Calculated properties

Crystal & Space group & Case & Functional & Remark & Result \\
\hline
Pt₂S₃Te & P1, triclinic & - & rVV10 & - & average DOS within approximately ±0.4 eV of the Fermi level 0.241 states/eV per atom \\
Cd2Cu3Ga & P63/mmc & - & optB86b-vdW & doubtful & average DOS within approximately ±0.4 eV of the Fermi level 0.195 states/eV per atom \\
SrCuMnTe3 & P21/m & neutral Te vacancy (next to 3 Cu and 1 Mn), 24-atom cell & DFT-LDA & - & average DOS within approximately ±0.4 eV of the Fermi level 0.454 states/eV per atom; spin polarization near the Fermi level 57.23 %; total spin magnetic moment of the cell 16.26 μ_B; maximum site-projected spin moment 3.941 μ_B \\
L12-ordered CrPt₃ & - & Pd(Pt) center, 1 of 24 replaced & HSE06 hybrid DFT & - & average DOS within approximately ±0.4 eV of the Fermi level 0.702 states/eV per atom; spin polarization near the Fermi level 20.80 %; total spin magnetic moment of the cell 28.44 μ_B; maximum site-projected spin moment 3.419 μ_B \\